short-circuited Pt/BaTiO$_{3}$/Pt heterostructure (tetragonal P4mm film, all layers (001)-oriented), 9 cation planes thick, ending in TiO2, fcc Pt strained to fit the film, abrupt single-domain model, polarity named as it started / r2SCAN+rVV10 (remark: the same calculation in HSE06 missed its lab check; the film is so thin that its interfaces distort its middle; the film lost most of its polarization as it relaxed; carriers spilled into the film in r2SCAN+rVV10, so barriers and fields reflect a pinned band edge, not the interface) / electron barrier height for polarization directed away from the interface 0.00 eV / Schottky barrier for electrons Φ$_{Bn}$ (P toward the contact) -0.06 eV / hole SBH at the interface on the tail side of the polarization vector 2.18 eV / hole Schottky barrier height with polarization pointing toward the interface 2.23 eV
wurtzite aluminium nitride, $\mathrm{C_{i}}$ center, charge 0, spin 1, about Cs symmetry, nucleus: N with 1 C at 1.31 Å and 2 Al at 1.81 to 1.86 Å, 1.31 Å from the atom with the most spin / hybrid DFT (HSE06) (remark: the ground state is unsure) / ¹⁴N isotropic hyperfine coupling constant 7.94 MHz / ¹⁴N dipolar HFCC A$_{dip}$ (A∥ = A$_{iso}$ + 2A_dip) 9.18 MHz / ¹⁴N nuclear quadrupole coupling constant 1.30 MHz / asymmetry parameter η 0.48 / atomic spin population (Voronoi partitioning) 0.649 electrons / l = 0 projected spin population in the atom's PAW sphere 0.013 electrons
Zn-Hf co-doped wurtzite AlN with 16.7% Zn and 16.7% Hf on the cation sites, (0001) layer biaxially strained by -2%, one Al$_{32}$Zn$_{8}$Hf$_{8}$N$_{48}$ quasirandom cell, no configurational averaging / r2SCAN+rVV10 (remark: not checked against measurements) / basal-plane static dielectric constant at fixed strain 9.29 / static dielectric tensor component ε$_{33}$ at fixed strain 11.97
clean Mo(110) surface, Mo(CO)6 adsorbed on a full inhibitor layer of methanethiol (bound by MeSH → CH3S* + ½ H2; 7.8 per nm²), 1.54 nm² supercell / transition-state theory on r2SCAN+rVV10 (remark: not checked against measurements; with estimated vibrations) / log10 of the first-order rate constant for molecular desorption in s⁻¹ at 150 °C 12.3
amorphous SiO$_{2}$ functionalized with 4.1 Si-CH$_{3}$ groups per square nanometer, reaction HfCp(NMe2)3 → Hf(C5H5)(NMe2)2* + NMe2* (opening one of the surface's Si-O bonds; HfCp(NMe2)3 = (cyclopentadienyl)tris(dimethylamido)hafnium), 1.45 nm² supercell / rev-vdW-DF2//r2SCAN+rVV10 (remark: r2SCAN+rVV10 missed its lab check on barriers; an unconfirmed saddle; may include the release of crowding strain; one patch of a glass that a learned potential made; the slab may have a lower form) / barrier height measured from the adsorbed state 1.15 eV / apparent barrier (transition state vs. separated reactants) 0.45 eV
nickel monosilicide (NiSi) in #62, $\mathrm{Ag_{Ni}}$ center / DFT (r2SCAN) (remark: not checked against measurements) / formation energy relative to the most stable Ag site in the extreme Ni-rich limit, where a native defect has zero formation energy 2.10 eV / formation energy relative to the most stable Ag site in the extreme Si-rich limit, where a native defect has zero formation energy 0.00 eV / formation energy relative to the most stable Ag site, at the midpoint of the chemical potential range 0.00 eV
CHF$_{2}$(ads) → CF$_{2}$(ads) + H(ads) on the Ir(211) surface / rev-vdW-DF2 (remark: not checked against measurements) / reaction energy with each species adsorbed separately -0.78 eV
Er-doped polar orthorhombic HfO$_{2}$ (Pca2₁) with Er on 12.5% of cation sites and charge-compensating vacancies on 3.12% of O sites, stress-free, single Hf$_{28}$Er$_{4}$O$_{62}$ special quasirandom structure, collective polarization reversal through the Pbcm intermediate with oxygen crossing the cation planes / DFT (r2SCAN) (remark: the same calculation in r2SCAN+rVV10 missed its lab check; real films switch at far lower fields) / intrinsic E$_{c}$ from the steepest slope of the path (forward) 24.6 MV/cm / intrinsic E$_{c}$ from the steepest slope of the path (backward) 31.0 MV/cm
bare Cu(111) vs. a-Ta$_{2}$O$_{5}$ (4.7 OH/nm²), initial uptake of tetrakis(tert-butoxo)hafnium with no inhibitor, precursor pressure at the surface 10 Pa / transition-state theory on r2SCAN+rVV10 (no better than guessing on published processes) (remark: this method missed its lab check on sticking probabilities; first steps on ideal surfaces, not a film's selectivity; one patch of a glass that a learned potential made; the limits are for a further step that takes 1 s or no time; the slab has a lower form; this approach missed its lab check on selectivity; uptake on Ta2O5 may be too high) / lower bound on the uptake rate on Cu(111) relative to that on Ta$_{2}$O$_{5}$ at 350 °C, as log10 -3.9 / orders of magnitude by which uptake on Cu(111) is faster than on Ta$_{2}$O$_{5}$ at 350 °C, upper limit -0.2
H-covered 4H-SiC(0001) with one adatom bound to each topmost Si, etch step (*C)3SiF + HF(g) → (*C)2SiF2 + *CH (HF breaking the Si-C back bond), 0.98 nm² surface cell / transition-state theory on HSE06-D3(BJ)//r2SCAN+rVV10 (remark: r2SCAN+rVV10 missed its lab check on barriers; on the hexagonally stacked one of this polytype's two terraces) / log₁₀[r(1 Torr, 25 °C)/s⁻¹] for reaction from the gas phase (r per free site) -37.7 / log₁₀[r(1 Torr, 250 °C)/s⁻¹] for reaction from the gas phase (r per free site) -20.5 / log₁₀[r(1 Torr, 600 °C)/s⁻¹] for reaction from the gas phase (r per free site) -11.2 / log₁₀[k(25 °C)/s⁻¹] for reaction from the adsorbed complex -32.2 / log₁₀[k(250 °C)/s⁻¹] for reaction from the adsorbed complex -13.6
amorphous InGaO_x (In/Ga = 1/1), O atom (bonded to 1 In and 2 Ga; 3.74 Å from the defect) (the lower in coupling of 2 such) at interstitial H (charge +1; as a hydroxyl; nearest metals Ga at 2.3 Å, Ga at 2.3 Å, Ga at 2.5 Å, Ga at 2.9 Å and In at 3.2 Å) / LAK on r2SCAN geometries (remark: such values missed their lab check; a learned potential made the glass) / ¹⁷O quadrupole coupling C_Q (eQV_zz/h) 5.06 MHz
intermediate in the aqueous oxidation of the Si-H bond of Si(OSiH3)2(SiH3)-H (a cluster model of silicon's native oxide) by H2O2, 3 further explicit waters, etchant at 1 mol/L, multistep oxidation; at this point: adduct / B3LYP-D4/C-PCM / length of the Si–H bond to the leaving group 1.486 angstrom
In-Ga-Zn oxide (amorphous, 4:1:1 metal atomic ratio), O atom (bonded to 2 In and 1 Ga; 3.62 Å from the defect) at interstitial H (charge -1; as H on metal; nearest metals Zn at 1.8 Å, In at 1.8 Å, In at 2.8 Å, Ga at 2.9 Å and In at 3.0 Å) / HSE06 on r2SCAN geometries (remark: such values missed their lab check; a learned potential made the glass; usually not the lowest form at this charge) / ¹⁷O quadrupole coupling C_Q (eQV_zz/h) 5.36 MHz
amorphous Ga$_{2}$O$_{3}$, O atom (bonded to 3 Ga; 2.82 Å from the defect) (the higher in coupling of 2 such) at an O vacancy (charge 0; the missing O was bonded to 3 Ga; nearest metals Ga at 1.4 Å, Ga at 1.6 Å, Ga at 2.1 Å, Ga at 3.0 Å and Ga at 3.4 Å) / HSE06 on r2SCAN geometries (remark: such values missed their lab check; a learned potential made the glass) / ¹⁷O quadrupole coupling C_Q (eQV_zz/h) 6.05 MHz
(11$\bar{2}$0) face of alpha-AlF$_{3}$, reaction Al* + 3 F* + HCl(g) → Al vacancy + AlF2Cl(g) + HF(g) at a top Al atom (originally bonded to 5 F), 1.39 nm² surface cell / RPBE//r2SCAN+rVV10 (remark: r2SCAN+rVV10 missed its lab check on which materials etch) / overall reaction energy, normalized per atom removed 2.43 eV
Si$_{2}$H$_{6}$* → SiH$_{3}$SiH$_{2}$* + H* on the Si-terminated (10$\bar{1}$1) surface of hexagonal MoSi$_{2}$ / harmonic transition-state theory on optB88-vdW//rev-vdW-DF2 (remark: the same calculation in rev-vdW-DF2 missed its lab check on barriers; a bond is so stretched that an adsorbate may be little more than its pieces; the saddle is mainly another motion than the bond's breaking) / common logarithm of the rate constant of the back reaction in s⁻¹ per site, at 300 °C and unit coverages 4.1
nickel-rich antiphase boundary in CsCl-type NiAl lying on (1 1 1) with a phase shift of 1/2[1 $\bar{1}$ 1] / LAK + Landauer transport (remark: the same calculation in r2SCAN missed its lab check on pure metals' clean boundaries) / specific resistance 0.292 fΩ m² / electron reflection coefficient R (mean) 23.9 % / areal Landauer conductance 0.8197 ×10¹⁵ S/m²
clean MgO(100) slab, reaction Mg* + NbCl5(g) → [1 Nb in Mg's place, with 3 Cl adsorbed]* + MgCl2(g) at a top Mg atom (originally bonded to 5 O), 1.41 nm² surface cell / RPBE//r2SCAN+rVV10 (remark: not checked against measurements) / reaction energy for the conversion step -0.73 eV
substitutional nitrogen impurity (N_O) in an amorphous oxide of Ga and Zn in the atomic ratio 1:5, site: O, original bonds: O–Ga 1.82 Å, O–Ga 1.84 Å, O–Zn 1.98 Å / DFT (r2SCAN) (remark: a learned potential made the glass; not checked against measurements, and a related check on crystals missed; one site in one model; the holes would rather be in the valence band) / trap level E$_{t}$ − E$_{v}$ (1+/1-) -0.19 eV
gaseous Al(tBu)Cl2, name: (tert-butyl)dichloroaluminium / PBE0-D3(BJ)//ωB97X-D3(BJ) / first vertical ionization energy 9.41 eV / adiabatic ionization energy 8.47 eV
the gas-phase dissociative ionization e⁻ + FeMe2 → FeMe⁺ + CH3 + 2 e⁻ / PBE0-D3(BJ)//ωB97X-D3(BJ) (remark: not checked against measurements) / 0 K thermochemical threshold energy 9.57 eV
free-standing 2H-MoTe$_{2}$ monolayer with an adsorbed S atom / rev-vdW-DF2 / stable charge state at midgap Fermi level 0.00 e
Al$_{2}$O$_{3}$(0001) (α phase, clean surface), O atom (in C5H7O2; bonded to C, and to Al of the surface; accepting an H bond from O; one of 2 alike) of reacted acetylacetone (enol) (split into C5H7O2 (on Al) and H (on O)), adsorption density 0.73 nm⁻² / r2SCAN ΔSCF on r2SCAN+rVV10 geometries (remark: other products may be lower) / E$_{B}$(O 1s) (adsorbate-free surface E$_{vac}$ = 0, calibrated to one experimental line) 537.42 eV / XPS chemical shift of O 1s from the substrate component 2.08 eV / initial-state O 1s chemical shift referenced to the substrate signal 1.93 eV / final-state (screening) contribution to the O 1s binding energy shift from the substrate line 0.15 eV
amorphous In-Zn oxide (In:Zn = 1:5), 60 Zn atoms, defect-free, quenched sample 1 / HSE06 on r2SCAN geometries (remark: such values missed their lab check; a learned potential made the glass) / average magnitude of the ⁶⁷Zn quadrupole coupling constant C_Q over all Zn atoms 20.8 MHz / mean absolute ⁶⁷Zn C_Q of the 53 ZnO4 sites 21.2 MHz / mean absolute ⁶⁷Zn C_Q of the 7 ZnO5 sites 17.8 MHz
Si–O bond cleavage in Si(OSiH$_{3}$)$_{2}$(OH)-OSiH$_{3}$ (a cluster model of SiO$_{2}$) by H$_{3}$PO$_{4}$ together with H$_{3}$O⁺ in aqueous solution, with 3 extra water molecules treated explicitly, 1 mol L⁻¹ preassembled etchant, via an associative pathway / ωB97M-V/SMD//B3LYP-D4 (remark: this method missed its lab check) / relative Gibbs energy of the pre-reactive complex (25 °C, separated reactants as zero) 24.9 kJ mol⁻¹ / ΔG$_{TS1}$ relative to the sum of the isolated reactants (Si–O bond making, T = 25 °C) 52.3 kJ mol⁻¹ / ΔG for forming the first intermediate, an adduct, from the separate reactants at 25 °C 46.4 kJ mol⁻¹ / G$_{rel}$ of the 2nd TS (H transfer, 25 °C, reference: reactants at infinite separation) 70.5 kJ mol⁻¹ / Gibbs free energy change from the separated reactants to the second intermediate, an adduct, at 25 °C 64.7 kJ mol⁻¹ / relative free energy ΔG of the adduct INT3 at 25 °C with the separated reactants as reference 61.5 kJ mol⁻¹
In-Ga-Zn oxide (amorphous, 1:3:6 metal atomic ratio), H atom (neighbours Zn at 1.70 Å (which has 3 O), Zn at 1.71 Å (3 O); nearest O at 2.73 and 2.79 Å) at an O vacancy holding one H (charge 0; as H on metal; the missing O was bonded to 4 Zn; nearest metals Zn at 2.0 Å, Zn at 2.0 Å, Zn at 2.0 Å, Zn at 2.2 Å and Zn at 3.2 Å) / LAK on r2SCAN geometries (remark: not checked against measurements; a learned potential made the glass; it may ionize in a larger cell; this form is never the stable one in HSE06) / ¹H Fermi contact hyperfine coupling 107 MHz / ¹H hyperfine coupling tensor principal component (smallest in magnitude) 103 MHz / ¹H hyperfine coupling tensor principal component (intermediate in magnitude) 105 MHz / strongest principal hyperfine coupling to the hydrogen-1 nucleus 112 MHz
hydroxylated monoclinic HfO$_{2}$($\bar{1}$11) with 2.3 terminal and 2.3 bridging OH/nm², reaction O-H* + MoOCl4 → O-MoOCl3* + HCl (first ligand exchange), 1.31 nm² surface cell / r2SCAN+rVV10 (remark: this method missed its lab check on barriers; a lower path may exist) / ΔE‡ (from the adsorbed state) 0.67 eV / apparent activation energy (TS relative to the separated reactants) -1.00 eV / backward barrier from the adsorbed products 1.25 eV
a shorted capacitor of wurtzite AlN (0001) between O-ended IrO2(100) electrodes, 8 cation planes thick, rutile IrO2 strained to fit the film, single domain / RPBE on r2SCAN+rVV10 geometries (remark: not checked against measurements; an electrode reconstructed; an interface reacted) / electric field across the film thickness (negative when opposing the polarisation) -1.4 MV/cm
polar orthorhombic (Pca21) ZrO2 with Y on 6.25% of the cation sites and Nb on 6.25% of the cation sites, (001) film at -2% biaxial strain, one quasi-random Zr28Y2Nb2O64 cell, uniform polarization reversal through the tetragonal structure / r2SCAN+rVV10 (remark: not checked against measurements) / barrier height for polarization switching 36.2 meV per formula unit / ΔE(reversed − initial), same dopant site occupancy -3.5 meV per formula unit / spontaneous polarization P$_{s}$ (half the switched charge along c) 60.0 μC/cm²
SiH2Cl2 adsorbed on hydroxylated wurtzite ZnO(0001), with 5.6 bridging OH per nm², coverage 0.92 per nm², intact / rev-vdW-DF2//r2SCAN+rVV10 (remark: not checked against measurements; the slab has an unscreened polarization field; at best metastable, as a reacted form is lower in r2SCAN+rVV10; a bond of the surface opens) / adsorption energy (negative if bound) -1.51 eV
In-Ga-Zn oxide (amorphous, 1:2:1 metal atomic ratio), O atom (bonded to 1 In and 2 Ga; 3.08 Å from the defect) at interstitial H (charge -1; as H on metal; nearest metals Zn at 1.7 Å, Ga at 1.9 Å, Ga at 2.5 Å, Ga at 2.8 Å and Zn at 3.1 Å) / DFT (r2SCAN) (remark: not checked against measurements; a learned potential made the glass; usually not the lowest form at this charge; includes a lasting rearrangement of the glass; without the cell's charged background, about 0.2 eV higher per unit of positive charge; with the core hole its sign may differ) / initial-state oxygen 1s core-electron binding energy minus its mean value in the film without defects 0.14 eV / ΔE$_{B}$(O 1s, initial state) with respect to the same site in the defect-free cell 0.18 eV
amorphous InGaZnO4 (cooled at 3 K/ps), Zn atom (neighbours O at 1.80, 1.85 and 1.99 Å; nearest metal Zn at 2.85 Å; 2.4 Å from the defect) at an O vacancy (charge +2; the missing O was bonded to 2 In, 1 Ga and 1 Zn; nearest metals In at 2.3 Å, Zn at 2.4 Å, In at 2.4 Å, Ga at 2.7 Å and Zn at 3.2 Å) / r2SCAN ΔSCF (remark: not checked against measurements; a learned potential made the glass; without the cell's charged background, about 0.2 eV higher per unit of positive charge) / zinc 2p core-level binding energy minus its mean value in the film without defects 1.09 eV